Computed values

With the RPA on formation and cohesion (on r²SCAN's orbitals), we obtain for ScHfSi2 (Amm2) an E_f (RPA) of -0.75 eV per atom and an atomisation energy per atom within the random phase approximation (RPA) of 5.55 eV per atom. With the RPA on formation and cohesion (on r²SCAN's orbitals), we obtain for RbCu4Se3 (P4/mmm) an E_f (RPA) of -0.49 eV per atom. Calculations on MnP-type CoP with the RPA on formation and cohesion (on r²SCAN's orbitals) (remark: from ferromagnetic hcp Co) yield an E_f (RPA) of -0.46 eV per atom. In experiments on it, the formation enthalpy is -146 kJ/mol (298 K). With the RPA on formation and cohesion (on r²SCAN's orbitals), we obtain for Ag2GaBS4 (I-4) an E_f (RPA) of -0.50 eV per atom and an atomisation energy per atom within the random phase approximation (RPA) of 3.59 eV per atom. With the RPA on formation and cohesion (on r²SCAN's orbitals), we obtain for BeTe (F-43m) an E_f (RPA) of -0.57 eV per atom and an atomisation energy per atom within the random phase approximation (RPA) of 3.27 eV per atom. In experiments on it, the cohesive energy is 3.43 eV per atom (heats of formation). Calculations on wurtzite BeO with the RPA on formation and cohesion (on r²SCAN's orbitals) yield an E_f (RPA) of -3.07 eV per atom and an atomisation energy per atom within the random phase approximation (RPA) of 5.90 eV per atom. Experimentally, it has a formation enthalpy of -599 kJ/mol (298 K) and a cohesive energy of 6.0829 eV per atom (single crystal, atomization enthalpy at 298.15 K). Calculations on ZnIn2GeN4 (I-42m) with the RPA on formation and cohesion (on r²SCAN's orbitals) (remark: from fcc In) yield an E_f (RPA) of -0.14 eV per atom. Calculations on Cd(NH2)I (Pmma) with the RPA on formation and cohesion (on r²SCAN's orbitals) yield an E_f (RPA) of -0.37 eV per atom and an atomisation energy per atom within the random phase approximation (RPA) of 2.70 eV per atom. With the RPA on formation and cohesion (on r²SCAN's orbitals), we obtain for LaIr2Ge2 (P4/nmm) an E_f (RPA) of -0.796 eV per atom. With the RPA on formation and cohesion (on r²SCAN's orbitals), we obtain for FeCoB2 (Pmc21) (remark: from ferromagnetic hcp Co) an E_f (RPA) of -0.232 eV per atom. Calculations on K2SrF4 (Pbam) with the RPA on formation and cohesion (on r²SCAN's orbitals) yield an E_f (RPA) of -3.42 eV per atom. With the RPA on formation and cohesion (on r²SCAN's orbitals), we obtain for ScInTe3 (R3m) an E_f (RPA) of -0.888 eV per atom and an atomisation energy per atom within the random phase approximation (RPA) of 3.50 eV per atom. Calculations on V3GaC2 (P63/mmc) with the RPA on formation and cohesion (on r²SCAN's orbitals) yield an E_f (RPA) of -0.56 eV per atom. Calculations on MgAl10O16 (Cm) with the RPA on formation and cohesion (on r²SCAN's orbitals) yield an E_f (RPA) of -3.32 eV per atom and an atomisation energy per atom within the random phase approximation (RPA) of 6.02 eV per atom. With the RPA on formation and cohesion (on r²SCAN's orbitals), we obtain for RbNi2In9 (P6/mmm) (remark: from fcc In) an E_f (RPA) of -0.16 eV per atom. Calculations on BaSr3SbAsO (I4mm) with the RPA on formation and cohesion (on r²SCAN's orbitals) (remark: from grey As) yield an E_f (RPA) of -1.84 eV per atom.